A defect pair of sulfur on the oxygen site and carbon on the oxygen site in m-HfO$_2$ (lowest formation energy configuration for each q) was studied in HSE06 (remark: not checked against measurements), where its ΔE$_{form}$ at ε$_{vol}$ = -1.5% (hydrostatic), q = -2, E$_F$ at VBM equals 247 meV, its ΔE$_{form}$ at ε$_{vol}$ = +1.5% (hydrostatic), q = -2, E$_F$ at VBM equals -224 meV, its strain-induced shift in formation energy under -2% in-plane biaxial strain on (001), q = -2, E$_F$ = E$_{VBM}$ equals 950 meV, its strain-induced shift in formation energy under +2% in-plane biaxial strain on (001), q = -2, E$_F$ = E$_{VBM}$ equals -789 meV, its change in defect formation energy at -1% strain under uniaxial stress along [100], charge state -2, Fermi level at the VBM equals 137 meV and its change in defect formation energy at +1% strain under uniaxial stress along [100], charge state -2, Fermi level at the VBM equals -137 meV.
α-Ga$_2$O$_3$:F (R-3c) with 1.04% of O replaced by F (6.5 × 10^20 cm^-3) (periodic dopants in the neutral charge state, lattice vectors of the r2SCAN-relaxed undoped host, spin-orbit effects omitted) was studied in LAK on r²SCAN geometries (remark: not checked against measurements), where its shift of the valence band maximum on doping, referenced to the host atomic cores equals -0.019 eV, its band-unfolding weight of the VBM state equals 97 %, its percentage contribution of fluorine to the valence band maximum (VBM) equals 0.0 %, its host-core-aligned shift of the conduction band minimum (CBM) with doping equals -0.058 eV, its fraction of spectral weight preserved at the conduction band edge equals 99 % and its F contribution to the conduction band minimum equals 0.3 %.
Within r²SCAN+rVV10, the etch step (*NH)(*O)2SiF + HCl(g) → (*NH)(*O)SiClF + *OH (HCl breaking the Si-O back bond; NH in place of one of the site's O neighbours) on α-cristobalite SiO2(101) with 4.9 single silanols per nm² (1.63 nm² cell) (remark: charges from the smooth valence density) is found to have a Bader effective charge of the reacting O atom at the reaction's saddle point of -1.53 e, a Bader effective charge of the reacting Si atom at the reaction's saddle point of 3.16 e, a Bader effective charge of the reacting Cl atom at the reaction's saddle point of -0.74 e and a Bader effective charge of the reacting H atom at the reaction's saddle point of 0.67 e.
A Ga atom (bonded to 4 O; 3.09 Å from the defect) at an O vacancy with one H 2.4 Å away (charge -1; as H on metal; the missing O was bonded to 1 Ga and 3 Zn; the metals nearest to the vacant site are Zn at 1.6 Å, Ga at 1.8 Å, Zn at 2.0 Å, Zn at 2.5 Å and Zn at 3.5 Å) in amorphous Ga-Zn oxide (Ga:Zn = 1:2) was studied in r2SCAN (remark: not checked against measurements; a learned potential made the glass; metals trap two of the electrons, and in HSE06 such forms are almost never as stable as charge +1; without the cell's charged background, about 0.2 eV higher per unit of positive charge; with the core hole its sign may differ), where its initial-state ΔBE(Ga 1s) vs. the Ga mean in the defect-free film equals -0.19 eV and its ΔE$_B$(Ga 1s, initial state) with respect to the same site in the defect-free cell equals 0.02 eV.
boundary diffusion of Mo in hcp Ru along the (11$\bar{2}$2)[1$\bar{1}$00] symmetric tilt boundary was studied in r2SCAN (remark: this method missed its lab check), where its energy change on segregation from the lowest-energy site in bulk Ru (negative if energetically favourable) equals -0.15 eV.
A defect pair of yttrium on the zirconium site and lanthanum on the zirconium site in zircon (ZrSiO$_4$) (lowest formation energy configuration for each q) was studied in DD-r²SCAN (remark: the supercell may bias an open shell's anisotropy; not checked against measurements), where its strain derivative of the defect formation energy, dE_f/dε, for biaxial tension in the (001) plane, q = -1, E$_F$ at the VBM equals -443 meV/%, its dE_f/dε for uniaxial stress ∥ [100] (ε > 0 in tension, q = -1, E$_F$ = E$_{VBM}$, min. over orientations) equals -225 meV/% and its maximum strain derivative of the defect formation energy over orientations, uniaxial tension along [100], charge state -1, Fermi level at the VBM equals -197 meV/%.
Within r²SCAN+rVV10, a free-standing (-111) film of 3 cation layers cut from monoclinic (P21/c) Hf0.5Zr0.5O2 (Hf and Zr in alternate planes, with 4 × (O replaced by 2 F) on each face per 44 Å² cell) (remark: not checked against measurements) is found to have an average bond distance in metal layer 1 counting from the face with the higher vacuum energy of 2.107 angstrom, an average bond distance in metal layer 2 counting from the face with the higher vacuum energy of 2.131 angstrom and an average bond distance in metal layer 3 counting from the face with the higher vacuum energy of 2.107 angstrom.
Within G0W0@r²SCAN + r²SCAN relaxation energies, rhodium on the lithium site in rhombohedral LiNbO$_3$ (R3c) (remark: less sure for a partly filled d or f shell; the host's gap is unsure; not converged with the cell's size; not checked against measurements) is found to have a transition level ε(3+/2+) measured from the VBM of 1.78 eV.
The interstitial-substitutional O-P pair (P on the Mo site) in Mo (Im$\bar{3}$m) (pair at 1.81 Å in a cell of 108 lattice sites, no bridging host atoms, 5 Mo in the first shell of O) was studied in r2SCAN, where its distance of the phosphorus atom from its nominal lattice position equals 0.63 angstrom.
Within r²SCAN+rVV10, a shorted capacitor of tetragonal (P42/nmc) ZrO2 (100) between Ta-ended TaN(111) electrodes (8 cation planes thick, clamped to the polar phase's lattice, pseudocubic indices, fourfold axis in the plane along the polar phase's long axis, rock-salt TaN strained to fit the film, abrupt single-domain model) (remark: not checked against measurements; an electrode reconstructed) is found to have a P$_z$(mid-film structure) − P$_z$(cubic fluorite) at zero field of 7.2 μC/cm2, an electric flux density at the center of the film of 7.7 μC/cm2 and an out-of-plane strain at the film center relative to bulk with the same in-plane lattice parameters of 0.1 %.
A Zn atom (with a share of the trapped electrons; neighbours O at 1.94, 1.97 and 2.04 Å; nearest metal In at 2.66 Å; 1.74 Å from the defect) at an O vacancy (charge 0; the missing O was bonded to 2 In, 1 Ga and 1 Zn; nearest metals Zn at 1.7 Å, In at 2.1 Å, In at 2.1 Å, Ga at 2.5 Å and In at 3.3 Å) in amorphous In-Ga-Zn-O (In:Ga:Zn = 1:2:1) was studied in HSE06 ΔSCF on r²SCAN geometries (remark: not checked against measurements; a learned potential made the glass), where its ΔBE(Zn 2p) relative to the Zn mean in the defect-free film equals -0.54 eV.
Within r2SCAN, CuBe (Pm$\bar{3}$m) (under (112)[$\bar{1}$$\bar{1}$1] shear, all other stress components relaxed) is found to have a Cauchy shear stress τ under 1.4% shear deformation of 0.67 GPa, a Cauchy shear stress τ under 3.5% shear deformation of 1.53 GPa, a Cauchy shear stress τ under 7% shear deformation of 2.56 GPa, a Cauchy shear stress τ under 10.5% shear deformation of 3.19 GPa, a Cauchy shear stress τ under 12.2% shear deformation of 3.31 GPa and a Cauchy shear stress τ under 14% shear deformation of 3.44 GPa.
An In atom (bonded to 6 O; 2.80 Å from the defect) at interstitial H (charge -1; as a hydroxyl; nearest metals Ga at 2.3 Å, Ga at 2.4 Å, In at 2.8 Å, In at 3.0 Å and In at 3.1 Å) in amorphous In-Ga mixed oxide with a molar In-to-Ga ratio of 3:1 was studied in LAK on r²SCAN geometries (remark: such values missed their lab check, which had only other elements; a learned potential made the glass; it may ionize in a larger cell; metals trap two of the electrons, and in HSE06 such forms are almost never as stable as charge +1), where its ¹¹⁵In nuclear quadrupole coupling constant (C_Q) equals -163 MHz.
the protolytic elimination of CH$_4$ from Ti(CH$_3$)Cl$_3$ + H$_2$O$_2$ to form Ti(OOH)Cl$_3$ in the gas phase was studied in transition-state theory with Eckart tunneling on ωB97M-V//ωB97X-D3(BJ) (remark: this method missed its lab check on rates), where its log10(k$_∞$/cm³ molecule⁻¹ s⁻¹) at 100 °C equals -20.3, its log10(k$_∞$/cm³ molecule⁻¹ s⁻¹) at 200 °C equals -19.2, its log10(k$_∞$/cm³ molecule⁻¹ s⁻¹) at 300 °C equals -18.5 and its log10(k$_∞$/cm³ molecule⁻¹ s⁻¹) at 400 °C equals -17.9.
Within ωB97M-V//r²SCAN+rVV10, the reaction Y* + 3 F* + 2 HNMe2(g) → Y vacancy + YF(NMe2)2(g) + 2 HF(g) at a top Y atom (originally bonded to 3 O and 3 F) on fluorinated bixbyite Y$_2$O$_3$(111), F areal density 3.1 × 10¹⁴ cm⁻² (periodic surface cell, 1.94 nm² in area) (remark: r2SCAN+rVV10 missed its lab check on which materials etch) is found to have an overall reaction energy per removed atom of 11.91 eV.
Within r2SCAN, substitutional Bi on the Ti site in amorphous TiN (average over sites) (remark: a learned potential made the glass) is found to have an electrons lost by Bi according to Bader charge analysis of 0.51 e, a QTAIM atomic volume of Bi of 22.4 Å³, a Bi magnetic moment of 0 μB and a d$_{min}$(Bi–X), X = any neighbouring atom of 2.29 angstrom.